Computed values

Compound	Space group	System	Theory	Remark	Result
gaseous BiH2(SiH3)	-	-	PBE0-D3(BJ)	-	permanent electric dipole moment 0.87 D; HOMO level -7.28 eV; calculated HOMO-LUMO energy gap 6.60 eV; zero-point vibrational energy (ZPVE) 96.3 kJ mol⁻¹; standard molar entropy at 298 K 315 J/(mol K); harmonic IR peak position of the most intense band 1827 1/cm
the aqueous cleavage of the Ta-O bond of TaO(OH)2-OTaO(OH)2 (a cluster model of Ta2O5) by HO2⁻ (keeping its O-O bond)	-	3 further explicit waters, etchant at 1 mol/L, a path on which the metal first binds the new group	B3LYP-D4/C-PCM	this method missed its lab check; rough, as its top isn't a saddle; the metal has fewer neighbors than in many solids, so may react far more easily than its film; the metal may hold too few waters; ωB97M-V's barriers on metals are below measured ones; forms with a further bridge, which can be much lower, were left out	Gibbs free energy rise ΔG (25 °C, between the two barrier-defining points of ωB97M-V) 55.1 kJ mol⁻¹
Al–Ce co-doped polar o-phase HfO2 (Pca2_1) with Al on 6.25% and Ce on 3.12% of cation sites, compensated by vacancies on 1.56% of O sites	-	stress-free, one quasi-random Hf29Al2CeO63 cell	GGA-PBEsol	not checked against measurements	B_H 204 GPa; isotropic aggregate shear modulus, (G_V + G_R)/2 95 GPa
alpha-trisilicon tetranitride	#159	La_{Si}, on the 6c site with 4 N neighbours at a mean 1.74 Å	DD-RSH-CAM	the carriers may be the host's own; this method missed its lab check on levels	no-phonon line energy for electron trapping by the defect in charge state 0 4.17 eV; structural relaxation energy after a defect of charge 0 captures an electron 1.06 eV; mean phonon energy E_ph for capture of an electron by the 0 charge state 92 meV; lower bound to the Huang-Rhys S factor for electron capture at a centre in charge state 0 11.6; classical electron capture barrier for charge state 0 2.28 eV; emission peak energy for radiative electron capture in charge state 0 3.11 eV
the reaction O2* → 2 O* on Rh(211)	-	-	harmonic transition-state theory on r2SCAN+rVV10//rev-vdW-DF2	the same calculation in rev-vdW-DF2 missed its lab check on barriers; it probably has a faster way to split; the slab's lower magnetic state isn't used	log10 k_fwd (s⁻¹) at 200 °C 9.7; log10 k_fwd (s⁻¹) at 300 °C 10.3; log10 k_fwd (s⁻¹) at 400 °C 10.7; log10 of the reverse rate coefficient in s⁻¹ per surface site at 300 °C, for unit coverages of the reacting species -12.5; log10 of the reaction probability per gas-surface collision at 300 °C 0.0
gas-phase dissociative ionization e⁻ + MeCHO → CH2CHO⁺ (rearranged) + H + 2 e⁻	-	parent molecule: acetaldehyde	CCSD(T)//ωB97X-D3(BJ)	-	thermochemical reaction threshold ΔE(0 K) 13.13 eV
gas-phase ion-pair formation e⁻ + Rh(CNMe) → Rh⁺ + CNMe⁻ (as loosely held pieces) + e⁻	-	CNMe: methyl isocyanide	B2GP-PLYP-D3(BJ)//ωB97X-D3(BJ)	not checked against measurements; an atom's spin-orbit lowering may be too small	thermochemical reaction threshold ΔE(0 K) 9.89 eV
otherwise H-terminated Si(001)-(2×1) with nonrebonded SB steps	-	reaction GeCl2(g) → GeCl2* (addition to dangling bonds; the Ge atom bridges the two sites) at two neighbouring atoms of a step's edge (bare Si and bare Si), 4.73 nm² cell	HSE06-D3(BJ)//r2SCAN+rVV10	not checked against measurements	energy of the product relative to the separated reactants -1.95 eV
bare Ru(0001) surface relative to amorphous SiO2 with 4.1 OH nm⁻²	-	initial uptake of tris(dimethylamino)silane after the inhibitor aniline (100 Pa; a layer with a one-molecule gap in each cell wherever it stays), precursor at 10 Pa	transition-state theory on optB88-vdW//r2SCAN+rVV10 (no better than guessing on published processes)	r2SCAN+rVV10 missed its lab check on sticking probabilities; first steps on ideal surfaces, not a film's selectivity; one patch of a glass that a learned potential made; the slab has a lower form; this approach missed its lab check on selectivity; uptake on Ru(0001) may be too high	log10 of the uptake selectivity for Ru(0001) over SiO2 (ratio of rates) at 150 °C 0.2; log10 of the uptake selectivity for Ru(0001) over SiO2 (ratio of rates) at 250 °C 1.2; log10 of the uptake selectivity for Ru(0001) over SiO2 (ratio of rates) at 350 °C 2.2
hydroxylated monoclinic HfO2(-111) surface (2.3 terminal OH/nm², 2.3 bridging OH/nm²)	-	S atom (in CH3O3S; bonded to 3 O and C) of reacted MeSO3H (split into CH3O3S (on Hf) and H (on O)), coverage 0.76 per nm²	r2SCAN ΔSCF on r2SCAN+rVV10 geometries	its lab check passed, but had no case like this; other products may be lower	binding energy E_b of the sulfur 2p3/2 level with respect to the vacuum level of the surface without adsorbates (calibrated to one measured line) 173.40 eV
amorphous SiO2 with 4.1 OH per nm²	-	tetrakis(dimethylamido)hafnium adsorbed on a full inhibitor layer of bis(dimethylamino)dimethylsilane (bound by SiMe2(NMe2)2 + H* → SiC4H12N* + C2H7N; 2.1 per nm²), less one molecule per cell,, 1.45 nm² cell, gas at 10 Pa	transition-state theory on ωB97M-V//r2SCAN+rVV10	not checked against measurements; one patch of a glass that a learned potential made; the reference layer relaxed to a lower form; the slab has a lower form; with estimated vibrations	base-10 logarithm of the equilibrium fractional coverage of the intact adsorbate at 250 °C, without reactions -7.6
tetragonal (P42/nmc) ZrO2 with Lu on 3.12% of the cation sites and Nb on 3.12% of the cation sites	-	stress-free, one quasi-random Zr30LuNbO64 cell	r2SCAN+rVV10	-	effective coordination of Lu atoms 7.5; mean bond distance of Lu to its bonded neighbours 2.267 Å; effective coordination of Zr atoms 6.7; mean bond distance of Zr to its bonded neighbours 2.155 Å; effective coordination of Nb atoms 4.3; mean bond distance of Nb to its bonded neighbours 1.922 Å
BBB* ⟶ B2* + B* dissociation on the mixed Ru/Si-terminated (110) facet of RuSi (CsCl type)	-	-	optB88-vdW//rev-vdW-DF2	not checked against measurements; the surface itself rearranges	reaction energy for separately adsorbed reactants and products 0.73 eV
TaCp(CO) adsorbed on Si-terminated TaSi2(10-12)	-	-	r2SCAN+rVV10//rev-vdW-DF2	the same calculation in rev-vdW-DF2 missed its lab check; the surface itself rearranges	formation energy relative to Ta(s), CH4(g), H2O(g) and H2(g) 5.73 eV
WOCl4 on amorphous Al2O3 with 7.2 OH/nm²	-	coverage 0.90 per nm², intact	r2SCAN+rVV10	not checked against measurements; one small patch, and a learned potential made the glass; the surface is metastable, as it has a lower form; a bond of the surface opens	adsorption energy E_ads (negative = exothermic) -1.71 eV
amorphous Si40C44H60 (SiC:H, [H] = 42 at.%)	-	one CO molecule, at one cell's bottleneck, in a ring of 12 Si and 12 C atoms, centred 1.31 Å from the nearest atom of the undisturbed glass, closest contact C to H 2.06 Å	PBE0-D3(BJ) on r2SCAN+rVV10 geometries	not checked against measurements; the glass is a bond-switching model; for the intact gas, which may also react with the glass	energy barrier for permeation from the gas phase to the highest saddle point on the most favourable path through the glass 1.77 eV; E_TS − E_min for diffusion (TS: highest point of the easiest path through the glass, min: lowest-energy site) 1.52 eV